| Crystal | Symmetry | Case | Method | Remark | Substitution energy E_sub [eV] |
|---|---|---|---|---|---|
| tetragonal CoGa4Al | #140 | point defect Pb_Al, substituted fraction x = 1/4 | PET-OMat-S (machine-learned potential) | - | 1.73 |
| orthorhombic Zr3GaN | #63 | point defect C_N, substituted fraction x = 1/6 | r²SCAN+D3(BJ) | - | 2.02 |
| InSn3 | I4/mmm | Pb substituting for In, 1 in 8 | r2SCAN | doubtful | -0.04 |
| hexagonal Pt2Ni12Ge7 | #174 | point defect In_Ge (site 1 of 3), substituted fraction x = 1/14 | r2SCAN | - | 1.20 |
| tetragonal CsMnAs | #129 | point defect Sb_Mn, substituted fraction x = 1/8 | HSE06 | doubtful: it includes the strain energy of another functional's geometry | 1.35 |
| B33 ZrAl | - | point defect Ta_Zr, substituted fraction x = 1/12 | SG4 | doubtful: it includes the strain energy of another functional's geometry | 0.64 |
| tetragonal La4Pt | #87 | point defect Zn_Pt, substituted fraction x = 1/5 | PET-OMat-S (machine-learned potential) | - | 1.55 |
| ilmenite-type ZnSiO3 | - | point defect Se_Zn, substituted fraction x = 1/8 | PBEsol | - | 5.31 |